| Compound | System | Functional | Remark | Result |
|---|---|---|---|---|
| pristine Cu2O (111) facet | C atom (bonded to 2 H, C and S) of intact adsorbed EtSH, surface coverage 0.81 nm⁻² | r²SCAN ΔSCF on r²SCAN+rVV10 geometries | not checked against measurements; another termination may be more stable; the surface is metastable, as it has a lower form | initial-state part of the C 1s shift (relative to C bonded to 2 H, C and S in gaseous EtSH) 1.29 eV |
| hydroxylated α-Al2O3(0001) (15.3 bridging OH/nm²) | C atom (in a molecule with no bond to the surface; bonded to O and Co; one of 6 alike) of intact adsorbed dicobalt hexacarbonyl tert-butylacetylene, surface coverage 0.73 nm⁻² | r²SCAN ΔSCF on r²SCAN+rVV10 geometries | not checked against measurements | initial-state part of the C 1s shift (relative to C bonded to O and Co in gaseous CCTBA, a mean over 6 such atoms) -0.22 eV |